First-principles data

When bismuth arsenide [R3m] is calculated with LDA, the lowest optical phonon frequency at Γ (imaginary shown as negative) is 89.17 1/cm.